Simulation summary

compound & symmetry & system & functional & result & observed \\
\hline
GePb2Te3 & P-3m1 & at a pressure of 6 GPa & vdW-DF3-opt1 & computed direct band gap 0.385 eV & - \\
Cd2BeO3 & Imm2 & - & DFT (PBEsol) & volume per atom 12 Å^3/atom & - \\
Pb2ZnSn3S6 & C2/m & - & SevenNet-l3i5 (machine-learned potential) & G_VRH 12.20 GPa; Young's modulus (Voigt–Reuss–Hill average) 31.14 GPa; Voigt-Reuss-Hill Poisson ratio ν_VRH 0.276; longitudinal sound velocity vl (polycrystalline) 2.653 km/s; transverse wave speed cT in a polycrystalline solid 1.475 km/s; θD from elastic constants 166.4 K & - \\
manganese aluminum (MnAl) & Pm-3m & +1.6% biaxial (110) strain at constant perpendicular cell length & HSE06 hybrid DFT & DOS within ~0.2 eV of EF 0.316 states/eV per atom; degree of spin polarisation around EF -57.43 %; largest local spin magnetic moment μ_spin 3.939 Bohr magnetons; ΔE vs. the undeformed cell 6.129 meV per atom; average in-plane normal stress (+ tensile, − compressive) 3.981 GPa & unstrained MnAl (τ, P4/mmm): ordered moment = 1.94 μB (for Mn) \\